| Compound | Case | Functional | Result |
|---|---|---|---|
| the second intermediate in the aqueous cleavage of the Si-N bond of Si(NH2)2-NH in the ring Si(NH2)2NH(SiH2NH) (a cluster model of silicon nitride) by acid hydrolysis with H3O⁺ | 3 further explicit waters, etchant at 1 mol/L, associative path; at this point: adduct | B3LYP-D4/C-PCM | Si–N distance to the leaving group 1.861 Å; Si-O bond length (entering group) 1.712 Å; ∠(new bond, bond to LG) 97 ° |
| second intermediate in the aqueous cleavage of the Si-N bond of Si(OSiH3)2(NH2)-NHSiH3 (a cluster model of silicon oxynitride) by water | 3 further explicit waters, in pure water, associative path; at this point: adduct | B3LYP-D4/C-PCM | Si–N distance to the leaving group 2.074 Å |
| third intermediate in the aqueous cleavage of the Si-N bond of SiF3-N(SiH3)2 (a cluster model of silicon nitride) by acid hydrolysis with H3O⁺ | 3 further explicit waters, etchant at 1 mol/L, associative path; at this point: adduct | B3LYP-D4/C-PCM | Si–N distance to the leaving group 1.971 Å; Si-O bond length (entering group) 1.660 Å; ∠(new bond, bond to LG) 89 ° |
| second intermediate in the aqueous cleavage of the Si-N bond of Si(OH)3-NH2 (a cluster model of silicon nitride) by water | 4 further explicit waters, in pure water, associative path; at this point: adduct | B3LYP-D4/C-PCM | Si–N distance to the leaving group 1.997 Å |
| first transition state in the aqueous cleavage of the Si-N bond of Si(NH2)3-NHSiH3 (a cluster model of silicon nitride) by HO2⁻ (keeping its O-O bond) | 3 further explicit waters, etchant at 1 mol/L, associative path; at this point: Si-O forms | B3LYP-D4/C-PCM | Si–N distance to the leaving group 1.730 Å; modulus of the imaginary frequency ω_i 127 cm-1; silicon–oxygen separation along the forming bond 2.427 Å; angle θ between the incipient bond and the bond to the leaving group (LG) 78 ° |
| third transition state in the aqueous cleavage of the Si-N bond of Si(NHSiH3)(OH)2-NHSiH3 (a cluster model of silicon nitride) by acid hydrolysis with H3O⁺ | 3 further explicit waters, etchant at 1 mol/L, associative path; at this point: H transfer | B3LYP-D4/C-PCM | Si–N distance to the leaving group 1.802 Å; modulus of the imaginary frequency ω_i 923 cm-1 |
| the sixth transition state in the aqueous cleavage of the Si-N bond of Si(NH2)2(OH)-NHSiH3 (a cluster model of silicon nitride) by HF2⁻ with NH4⁺ | 3 further explicit waters, etchant at 1 mol/L, its parts already together, associative path; at this point: Si-N breaks | B3LYP-D4/C-PCM | Si–N distance to the leaving group 2.541 Å; modulus of the imaginary frequency ω_i 85 cm-1 |
| intermediate of the aqueous Si(CH₃)(OH)₂-NHSiH₃ + OH⁻ reaction (Si–N cleavage, SiCN cluster model) | 3 further explicit waters, etchant at 1 mol/L, associative path; at this point: adduct | B3LYP-D4/C-PCM | Si–N distance to the leaving group 1.778 Å |
| SiF₃-NHSiH₃ (silicon nitride cluster model) + H₂F₃⁻ in water at the first intermediate of Si-N cleavage | 3 further explicit waters, etchant at 1 mol/L, associative path; at this point: adduct | B3LYP-D4/C-PCM | Si–N distance to the leaving group 1.731 Å |
| first transition state in the aqueous cleavage of the Si-N bond of Si(NH2)2F-NHSiH3 (a cluster model of silicon nitride) by HF with acetic acid | 3 further explicit waters, etchant at 1 mol/L, its parts already together, associative path; at this point: Si-F forms | B3LYP-D4/C-PCM | Si–N distance to the leaving group 1.691 Å; modulus of the imaginary frequency ω_i 40 cm-1; silicon–fluorine separation along the forming bond 2.529 Å; angle θ between the incipient bond and the bond to the leaving group (LG) 83 ° |
| first transition state (TS1) for breaking the Si-N bond of the Si3N4 model cluster Si(NH₂)₂F-NHSiH₃ with H₃PO₄ in water | no further explicit waters, etchant at 1 mol/L, associative path; at this point: Si-O forms | B3LYP-D4/C-PCM | Si–N distance to the leaving group 1.686 Å; modulus of the imaginary frequency ω_i 73 cm-1; silicon–oxygen separation along the forming bond 2.870 Å; angle θ between the incipient bond and the bond to the leaving group (LG) 77 ° |
| gaseous Si(NMe2)3(OMe) | name: tris(dimethylamino)(methoxy)silane | ωB97X-D3(BJ) | Si–N interatomic distance (central atom to ligand) 1.716 Å; Si–O separation 1.653 Å; narrowest N–Si–N angle 106 °; largest angle subtended at Si by two N atoms 115 °; N-Si-O bond angle (min.) 103 °; largest ∠N–Si–O 114 ° |
| the first transition state in the aqueous cleavage of the Si-N bond of Si(NH2)3-NHSi(CH3)3 (a cluster model of SiCN) by HF2⁻ | 3 further explicit waters, etchant at 1 mol/L, associative path; at this point: Si-F forms | B3LYP-D4/C-PCM | Si–N distance to the leaving group 1.708 Å; modulus of the imaginary frequency ω_i 146 cm-1; silicon–fluorine separation along the forming bond 2.280 Å; angle θ between the incipient bond and the bond to the leaving group (LG) 82 ° |
| the first intermediate in the aqueous cleavage of the Si-N bond of Si(OH)3-NH2 (a cluster model of silicon nitride) by water (helped by H3PO4) | 3 further explicit waters, etchant at 1 mol/L, associative path; at this point: adduct | B3LYP-D4/C-PCM | Si–N distance to the leaving group 1.927 Å |
| the fourth intermediate in the aqueous cleavage of the Si-N bond of Si(NH2)3-N(SiH3)2 (a cluster model of silicon nitride) by HF with H3O⁺ | 3 further explicit waters, etchant at 1 mol/L, its parts already together, associative path; at this point: adduct | B3LYP-D4/C-PCM | Si–N distance to the leaving group 1.809 Å |
| first Si-N hydrolysis transition state (SiCN cluster model Si(NH₂)₃-N(CH₃)₂, aqueous) | 3 further explicit waters, in pure water, associative path; at this point: Si-O forms | B3LYP-D4/C-PCM | Si–N distance to the leaving group 1.899 Å; modulus of the imaginary frequency ω_i 102 cm-1; silicon–oxygen separation along the forming bond 2.609 Å; angle θ between the incipient bond and the bond to the leaving group (LG) 73 ° |
| first saddle point on the reaction path for Si–N bond breaking by water with HF assistance in the water-solvated SiN_x model cluster Si(NHSiH₃)₂(OH)-NHSiH₃ | 3 further explicit waters, etchant at 1 mol/L, associative path; at this point: Si-O forms | B3LYP-D4/C-PCM | Si–N distance to the leaving group 1.892 Å; modulus of the imaginary frequency ω_i 44 cm-1; silicon–oxygen separation along the forming bond 2.788 Å; angle θ between the incipient bond and the bond to the leaving group (LG) 176 ° |
| fourth transition state in the aqueous cleavage of the Si-N bond of SiF3-NH2 (a cluster model of silicon nitride) by acid hydrolysis with H3O⁺ | 3 further explicit waters, etchant at 1 mol/L, associative path; at this point: Si-N breaks and 3 H transfers | B3LYP-D4/C-PCM | Si–N distance to the leaving group 2.877 Å; modulus of the imaginary frequency ω_i 188 cm-1 |
| second intermediate in the aqueous cleavage of the Si-N bond of Si(NHSiH3)2(OH)-NHSiH3 (a cluster model of silicon nitride) by H3PO4 with H3O⁺ | 3 further explicit waters, etchant at 1 mol/L, its parts already together, associative path; at this point: adduct | B3LYP-D4/C-PCM | Si–N distance to the leaving group 2.021 Å |
| second TS of Si-N bond scission by H₂SO₄ in aqueous solution (Si(NH₂)₃-NHSiH₃ cluster model of silicon nitride) | 3 further explicit waters, etchant at 1 mol/L, its parts already together, associative path; at this point: H transfer | B3LYP-D4/C-PCM | Si–N distance to the leaving group 1.716 Å; modulus of the imaginary frequency ω_i 484 cm-1 |
| first transition state in the aqueous cleavage of the Si-N bond of SiF3-NHSiH3 (a cluster model of silicon nitride) by F⁻ | 1 further explicit water, etchant at 1 mol/L, associative path; at this point: Si-F forms | B3LYP-D4/C-PCM | Si–N distance to the leaving group 1.661 Å; modulus of the imaginary frequency ω_i 78 cm-1; silicon–fluorine separation along the forming bond 2.857 Å; angle θ between the incipient bond and the bond to the leaving group (LG) 66 ° |
| first intermediate in the aqueous cleavage of the Si-N bond of Si(NH2)2(OH)-NHSiH3 (a cluster model of silicon nitride) by F⁻ with NH4⁺ | 3 further explicit waters, etchant at 1 mol/L, its parts already together, associative path; at this point: adduct | B3LYP-D4/C-PCM | Si–N distance to the leaving group 1.749 Å; Si-F bond length (entering group) 1.811 Å; ∠(new bond, bond to LG) 87 ° |
| gaseous Si(NHMe) | name: (methylamido)silicon | ωB97X-D3(BJ) | Si–N separation 1.703 Å |
| transition state of the gas-phase ligand exchange Si(CH3)3(N(CH3)2) + SiH2Cl2 → SiCl(CH3)3 + SiH2ClN(CH3)2 | singlet path | ωB97X-D3(BJ) | interatomic distance R(Si-N) of the incipient bond 1.84 Å; BO_Mayer(Si–N) of the forming bond 0.81 |